A-site-ordered perovskite SrCu$_3$Sn$_4$O$_{12}$ was studied in DFT-r2SCAN, where its mean linear thermal expansion coefficient at room temperature within the full quasi-harmonic approximation (r2SCAN) equals 6.1 ppm/°C and its fraction of the positive contribution to thermal expansion canceled by modes with negative Grüneisen parameters at room temperature (r2SCAN) equals 0.00 %.